{"compound": "a-HfO₂ with an OH site density of 6.7 sites/nm²", "system": "Hf(NO3)4 adsorbed on a full inhibitor layer of aniline (bound by aniline + OH* → C6H6N* + H2O; 4.2 per nm²), less one molecule per cell,, 1.19 nm² cell, gas at 10 Pa", "method": "transition-state theory on rev-vdW-DF2//r2SCAN+rVV10", "remark": "not checked against measurements; one patch of a glass that a learned potential made; with estimated vibrations", "log10 of the equilibrium fractional coverage by the intact molecule at 250 °C, ignoring reactions": -8.7}